Calculated properties

| Crystal | Case | Functional | Remark | Result |
|---|---|---|---|---|
| gaseous CoCp(py) | name: (cyclopentadienyl)(pyridine)cobalt | ωB97M-V//ωB97X-D3(BJ) | not checked against measurements; spin-contaminated | vertical electron affinity (VEA) 0.25 eV; electron affinity E(optimized neutral) − E(optimized anion) 0.63 eV; VDE of the anion 0.74 eV |
| gaseous Co(CO)(NO)(CNMe) | name: carbonyl(methyl isocyanide)(nitrosyl)cobalt | ωB97M-V//ωB97X-D3(BJ) | not checked against measurements; spin-contaminated | vertical electron affinity (VEA) 0.35 eV |
| gaseous Mo(acac)3 | name: tris(acetylacetonato)molybdenum | PBE0-D3(BJ)//ωB97X-D3(BJ) | not checked against measurements; this method's vertical and adiabatic electronic energies are in an impossible order, so at least one is poor | vertical electron affinity (VEA) 0.59 eV; electron affinity E(optimized neutral) − E(optimized anion) 0.59 eV |
| gaseous CoCp(vtms) | name: (cyclopentadienyl)(vinyltrimethylsilane)cobalt | ωB97M-V//ωB97X-D3(BJ) | not checked against measurements; spin-contaminated | vertical electron affinity (VEA) 0.37 eV |